Computed values

According to LDA on r2SCAN+rVV10 geometries, a shorted capacitor of polar (Pca21) Hf0.5Zr0.5O2 (001) between W(110) electrodes (8 cation planes thick, ordered alloy, bcc W strained to fit the film, abrupt single-domain model, polarization counted from cubic fluorite, with Ru in place of the metal of the electrode's first plane at its top interface, polarized away from the top interface) (remark: not checked against measurements) has a top-interface electron Schottky barrier shift with respect to the unmodified interface of 0.38 eV.